Simulation summary

SrAuO2 (space group No. 12)
functional: r2SCAN's harmonic phonons
phonon-induced bandgap shift ΔE_g at T = 300 K (r2SCAN phonons, no thermal expansion): -391 meV
zero-point renormalization of the band gap at fixed lattice parameters (r2SCAN phonons): -275 meV